| formula | symmetry | case | functional | remark | defect formation energy [eV] |
|---|---|---|---|---|---|
| rhombohedral GeIn4Se8Sn | #160 | Ge_Se^0 defect (next to 3 In and 1 Sn), 28-atom cell, from the pure elements | DFT (PBEsol) | - | 1.10 |
| tetragonal AgCs5O2Te | #123 | V_O^0 defect, 36-atom cell, from the pure elements | SevenNet-0 (machine-learned potential) | - | 2.59 |
| orthorhombic ClO3PbV | #62 | Pb_i^0 defect, 48-atom cell, from the pure elements | TM | doubtful: it includes the strain energy of another functional's geometry | 1.72 |
| ScPtGe | Pnma | neutral Pt-on-Ge antisite, 24-atom cell, from the pure elements | SOGGA | doubtful: it includes the strain energy of another functional's geometry | 0.87 |